Calculated properties

| Formula | System | Theory | Remark | Result |
|---|---|---|---|---|
| clean (110) surface of tungsten | reaction Hf(NMe2)4 → C8H23HfN4* + H* (by C-H scission; Hf(NMe2)4 = tetrakis(dimethylamido)hafnium) at a full inhibitor layer of HCOOH (bound by HCOOH → CHO2* + ½ H2; 7.4 per nm²), 1.48 nm² slab cell, gas phase at 10 Pa | transition-state theory on rev-vdW-DF2//r²SCAN+rVV10 | not checked against measurements; assumes that the H is carried off; the inhibitors move aside, over an unknown barrier; with estimated vibrations | lg(r_net / s⁻¹) per site, competing pathways excluded, T = 150 °C -8.9; lg(r_net / s⁻¹) per site, competing pathways excluded, T = 250 °C -8.5; lg(r_net / s⁻¹) per site, competing pathways excluded, T = 350 °C -8.2 |
| amorphous MoO3 with 4.1 OH per nm² (a model of molybdenum's native oxide) | reaction C3H9OSi* + H2 → C3H10OSi + H* at a full inhibitor layer of (dimethylamino)trimethylsilane (bound by SiMe3(NMe2) + H* → SiC3H9* + C2H7N; 2.7 per nm²), 1.46 nm² cell, gas at 10 Pa | transition-state theory on rev-vdW-DF2//r²SCAN+rVV10 | r2SCAN+rVV10 missed its lab check on layers' densities and losses; a higher saddle may lie on the way; one patch of a glass that a learned potential made; the loss may only thin the layer | lg(r_net / s⁻¹) per site, competing pathways excluded, T = 150 °C -13.0; lg(r_net / s⁻¹) per site, competing pathways excluded, T = 250 °C -10.0; lg(r_net / s⁻¹) per site, competing pathways excluded, T = 350 °C -8.0; lg(r_net / s⁻¹) per site, competing pathways excluded, T = 450 °C -6.5 |
| bare Ru(0001) | reaction [C2H5O]* + Ru(EtCp)2 → EtCp* + [C2H5O]Ru(EtCp) (Ru(EtCp)2 = bis(ethylcyclopentadienyl)ruthenium) at a full inhibitor layer of ethanol (bound by EtOH → C2H5O* + ½ H2; 5.7 per nm²), less one molecule per cell,, 1.57 nm² cell, gas at 10 Pa | transition-state theory on rev-vdW-DF2//r²SCAN+rVV10 | not checked against measurements; from a constrained structure, not a true saddle; the separated products may be too high; with estimated vibrations | lg(r_net / s⁻¹) per site, competing pathways excluded, T = 150 °C -29.8; lg(r_net / s⁻¹) per site, competing pathways excluded, T = 250 °C -24.4; lg(r_net / s⁻¹) per site, competing pathways excluded, T = 350 °C -20.7 |
| amorphous HfO2 with 6.7 OH per 100 Å² of surface | reaction Hf(NMe2)4 → HfC8H24N4(H)* (in which the surface's O-H bond parts, with what it took from the surface in brackets; Hf(NMe2)4 = tetrakis(dimethylamido)hafnium) at a full inhibitor layer of 3-hexyne (bound by hexyne + H* → C6H11*; 2.5 per nm²), less one molecule per cell,, 1.19 nm² slab cell, gas phase at 10 Pa | transition-state theory on HSE06-D3(BJ)//r²SCAN+rVV10 | not checked against measurements; an unconfirmed saddle; one patch of a glass that a learned potential made; the product can fall back, so it assumes a further step that takes 1 s; with estimated vibrations | lg(r_net / s⁻¹) per site, competing pathways excluded, T = 150 °C -2.7; lg(r_net / s⁻¹) per site, competing pathways excluded, T = 250 °C -6.1; lg(r_net / s⁻¹) per site, competing pathways excluded, T = 350 °C -8.5 |
| clean (110) surface of molybdenum | reaction benzotriazole → C6H4N3* + H* (by N-H scission), 1.12 nm² slab cell, gas phase at 10 Pa | transition-state theory on rev-vdW-DF2//r²SCAN+rVV10 | this method missed its lab check on sticking probabilities; with estimated vibrations | lg(r_net / s⁻¹) per site, competing pathways excluded, T = 150 °C 3.1; lg(r_net / s⁻¹) per site, competing pathways excluded, T = 250 °C 4.2; lg(r_net / s⁻¹) per site, competing pathways excluded, T = 350 °C 4.3; lg(r_net / s⁻¹) per site, competing pathways excluded, T = 450 °C 4.3 |
| amorphous Ta2O5 with 4.7 OH per nm² | reaction [C4H9O3P]H* + HfCl4 → [C4H9O3P]HfCl3* + HCl at a full inhibitor layer of butylphosphonic acid (bound by BuPO3H2 + OH* → PC4H10O3* + H2O; 4.7 per nm²), less one molecule per cell,, 1.27 nm² cell, gas at 10 Pa | transition-state theory on ωB97M-V//r²SCAN+rVV10 | not checked against measurements; a chelated product may be lower; from a constrained structure, not a true saddle; one patch of a glass that a learned potential made; the products lie above the transition state; the reference layer relaxed to a lower form; the slab has a lower form; with estimated vibrations | lg(r_net / s⁻¹) per site, competing pathways excluded, T = 150 °C -0.1; lg(r_net / s⁻¹) per site, competing pathways excluded, T = 250 °C 2.8; lg(r_net / s⁻¹) per site, competing pathways excluded, T = 350 °C 4.0 |
| methyl-terminated amorphous SiO2 with residual OH (2.8 Si-CH3 and 1.4 OH per nm²), a model of SiOCH | reaction C-H* + RuO4 → C-(RuO4·H)*, 1.45 nm² slab cell, gas phase at 10 Pa | transition-state theory on r²SCAN+rVV10 | this method missed its lab check on sticking probabilities; a lower, reacted state exists; one patch of a glass that a learned potential made; the slab may have a lower form | lg(r_net / s⁻¹) per site, competing pathways excluded, T = 150 °C -8.9; lg(r_net / s⁻¹) per site, competing pathways excluded, T = 250 °C -7.2; lg(r_net / s⁻¹) per site, competing pathways excluded, T = 350 °C -6.0; lg(r_net / s⁻¹) per site, competing pathways excluded, T = 450 °C -5.2 |
| clean (111) surface of copper | reaction Ru(dmbd)(CO)3 → Ru(CO)3* + dmbd* (Ru(dmbd)(CO)3 = tricarbonyl(2,3-dimethylbutadiene)ruthenium) at a full inhibitor layer of 3-hexyne (bound by hexyne → C6H9* + ½ H2; 2.7 per nm²), less one molecule per cell,, 1.48 nm² slab cell, gas phase at 10 Pa | transition-state theory on rev-vdW-DF2//r²SCAN+rVV10 | not checked against measurements; a by-product's leaving isn't counted; an unconfirmed saddle; the inhibitors move aside, over an unknown barrier; the product can fall back, so it assumes a further step that takes 1 s; with estimated vibrations | lg(r_net / s⁻¹) per site, competing pathways excluded, T = 150 °C -12.9; lg(r_net / s⁻¹) per site, competing pathways excluded, T = 250 °C -11.1; lg(r_net / s⁻¹) per site, competing pathways excluded, T = 350 °C -10.3 |
| bare TiN(100) surface | reaction Mo(cht)(CO)3 → MoC10H8O3* (in which its C bonds to the surface's N; Mo(cht)(CO)3 = tricarbonyl(cycloheptatriene)molybdenum), 1.16 nm² slab cell, gas phase at 10 Pa | transition-state theory on optB88-vdW//r²SCAN+rVV10 | r2SCAN+rVV10 missed its lab check on sticking probabilities; the adsorbed molecule has a nearly broken bond; the product can fall back, so it assumes a further step that takes 1 s; with estimated vibrations | lg(r_net / s⁻¹) per site, competing pathways excluded, T = 150 °C -8.4; lg(r_net / s⁻¹) per site, competing pathways excluded, T = 250 °C -6.8; lg(r_net / s⁻¹) per site, competing pathways excluded, T = 350 °C -5.7; lg(r_net / s⁻¹) per site, competing pathways excluded, T = 450 °C -5.8 |
| amorphous Al2O3 with 7.2 OH per 100 Å² of surface | reaction Ru(tmm)(CO)3 → Ru(tmm)(CO)2* + CO (Ru(tmm)(CO)3 = tricarbonyl(trimethylenemethane)ruthenium) at a full inhibitor layer of acetylacetone (enol) (bound by Hacac + OH* → C5H7O2* + H2O; 3.6 per nm²), less one molecule per cell,, 1.11 nm² slab cell, gas phase at 10 Pa | transition-state theory on ωB97M-V//r²SCAN+rVV10 | not checked against measurements; an unconfirmed saddle; one patch of a glass that a learned potential made; the slab has a lower form; with estimated vibrations | lg(r_net / s⁻¹) per site, competing pathways excluded, T = 150 °C -17.5; lg(r_net / s⁻¹) per site, competing pathways excluded, T = 250 °C -14.2; lg(r_net / s⁻¹) per site, competing pathways excluded, T = 350 °C -11.9 |
| amorphous TiO2 with 4.1 OH per 100 Å² of surface | reaction O-H* + Ru(tmm)(CO)3 → O-Ru(CO)3(tmm·H)* (Ru(tmm)(CO)3 = tricarbonyl(trimethylenemethane)ruthenium) at a full inhibitor layer of ethanol (bound by EtOH + OH* → C2H5O* + H2O; 4.1 per nm²), less one molecule per cell,, 1.46 nm² slab cell, gas phase at 10 Pa | transition-state theory on r²SCAN+rVV10 | not checked against measurements; one patch of a glass that a learned potential made; the product can fall back, so it assumes a further step that takes 1 s; with estimated vibrations | lg(r_net / s⁻¹) per site, competing pathways excluded, T = 150 °C -10.5; lg(r_net / s⁻¹) per site, competing pathways excluded, T = 250 °C -10.9; lg(r_net / s⁻¹) per site, competing pathways excluded, T = 350 °C -11.4 |
| hydroxylated m-ZrO2(-111) surface (4.5 bridging OH/nm²) | reaction O-[C4H12NSi]* + Zr(NMe2)4 → O-Zr(NMe2)3* + [C4H12NSi]NMe2* (Zr(NMe2)4 = tetrakis(dimethylamido)zirconium) at a full inhibitor layer of bis(dimethylamino)dimethylsilane (bound by SiMe2(NMe2)2 + H* → SiC4H12N* + C2H7N; 2.3 per nm²), 1.33 nm² slab cell, gas phase at 10 Pa | transition-state theory on rev-vdW-DF2//r²SCAN+rVV10 | not checked against measurements; from a constrained structure, not a true saddle; the final products' energy is unknown; the reference layer relaxed to a lower form; with estimated vibrations | lg(r_net / s⁻¹) per site, competing pathways excluded, T = 150 °C -51.8; lg(r_net / s⁻¹) per site, competing pathways excluded, T = 250 °C -43.5; lg(r_net / s⁻¹) per site, competing pathways excluded, T = 350 °C -37.8 |
| amorphous Si2N2O (1.7 NH2/nm², 3.4 OH/nm², 3.4 NH/nm²) | reaction O-H* + HfCl4 → O-HfCl3* + HCl at a full inhibitor layer of (dimethylamino)trimethylsilane (bound by SiMe3(NMe2) + H* → SiC3H9* + C2H7N; 2.5 per nm²), less one molecule per cell,, 1.18 nm² slab cell, gas phase at 10 Pa | transition-state theory on ωB97M-V//r²SCAN+rVV10 | not checked against measurements; its edge-sharing tetrahedra may be unusually reactive; no saddle was found; one patch of a glass that a learned potential made; the products lie above the transition state; the slab has a lower form; with estimated vibrations | lg(r_net / s⁻¹) per site, competing pathways excluded, T = 150 °C 3.6; lg(r_net / s⁻¹) per site, competing pathways excluded, T = 250 °C 3.2; lg(r_net / s⁻¹) per site, competing pathways excluded, T = 350 °C 2.6 |
| amorphous WO3 with 4.1 OH per nm² (a model of tungsten's native oxide) | reaction AcOH → OAc* + H* (by O-H scission; AcOH = acetic acid), 1.46 nm² cell, gas at 10 Pa | transition-state theory on optB88-vdW//r²SCAN+rVV10 | r2SCAN+rVV10 missed its lab check on sticking probabilities; a higher saddle may lie on the way; an unconfirmed saddle; one patch of a glass that a learned potential made; the product can fall back, so it assumes a further step that takes 1 s; with estimated vibrations | lg(r_net / s⁻¹) per site, competing pathways excluded, T = 150 °C -3.5; lg(r_net / s⁻¹) per site, competing pathways excluded, T = 250 °C -5.0; lg(r_net / s⁻¹) per site, competing pathways excluded, T = 350 °C -6.2; lg(r_net / s⁻¹) per site, competing pathways excluded, T = 450 °C -7.1 |
| bare TiSi2(001) in the C54 phase | reaction Ru(tmm)(CO)3 → Ru(tmm)(CO)2* + CO* (Ru(tmm)(CO)3 = tricarbonyl(trimethylenemethane)ruthenium) at a full inhibitor layer of butanethiol (bound by BuSH → C4H9S* + H*; 5.1 per nm²), 1.57 nm² slab cell, gas phase at 10 Pa | transition-state theory on rev-vdW-DF2//r²SCAN+rVV10 | not checked against measurements; a surface atom is drawn up, over an unknown barrier; from a constrained structure, not a true saddle; other bonds change too; the final products' energy is unknown; the slab has a lower form; with estimated vibrations | lg(r_net / s⁻¹) per site, competing pathways excluded, T = 150 °C -45.9; lg(r_net / s⁻¹) per site, competing pathways excluded, T = 250 °C -37.6; lg(r_net / s⁻¹) per site, competing pathways excluded, T = 350 °C -31.9 |
| a-Si3N4 surface bearing 4.3 NH2 groups and 4.3 NH groups per nm² | reaction N-H* + MoOF4 → N-MoOF3* + HF, 1.16 nm² slab cell, gas phase at 10 Pa | transition-state theory on optB88-vdW//r²SCAN+rVV10 | r2SCAN+rVV10 missed its lab check on sticking probabilities; an electron probably moves on adsorption; its edge-sharing tetrahedra may be unusually reactive; one patch of a glass that a learned potential made; the slab has a lower form; with estimated vibrations | lg(r_net / s⁻¹) per site, competing pathways excluded, T = 150 °C 4.0; lg(r_net / s⁻¹) per site, competing pathways excluded, T = 250 °C 4.2; lg(r_net / s⁻¹) per site, competing pathways excluded, T = 350 °C 4.2; lg(r_net / s⁻¹) per site, competing pathways excluded, T = 450 °C 4.1 |
| clean (0001) surface of cobalt | reaction EtOH → OEt* + H* (by O-H scission; EtOH = ethanol), 0.84 nm² slab cell, gas phase at 10 Pa | transition-state theory on rev-vdW-DF2//r²SCAN+rVV10 | this method missed its lab check on sticking probabilities; assumes that the H is carried off; with estimated vibrations | lg(r_net / s⁻¹) per site, competing pathways excluded, T = 150 °C 0.3; lg(r_net / s⁻¹) per site, competing pathways excluded, T = 250 °C 0.4; lg(r_net / s⁻¹) per site, competing pathways excluded, T = 350 °C 0.6; lg(r_net / s⁻¹) per site, competing pathways excluded, T = 450 °C 0.7 |
| Cu native-oxide surrogate, Cu2O(100) with 5.6 bridging OH per square nanometer | reaction MoCp2H2 → MoH(C5H5)2* + H* (MoCp2H2 = bis(cyclopentadienyl)dihydridomolybdenum), 1.43 nm² slab cell, gas phase at 10 Pa | transition-state theory on optB88-vdW//r²SCAN+rVV10 | r2SCAN+rVV10 missed its lab check on sticking probabilities; a lower path may exist; the product can fall back, so it assumes a further step that takes 1 s | lg(r_net / s⁻¹) per site, competing pathways excluded, T = 150 °C -9.0; lg(r_net / s⁻¹) per site, competing pathways excluded, T = 250 °C -7.4; lg(r_net / s⁻¹) per site, competing pathways excluded, T = 350 °C -7.3; lg(r_net / s⁻¹) per site, competing pathways excluded, T = 450 °C -8.1 |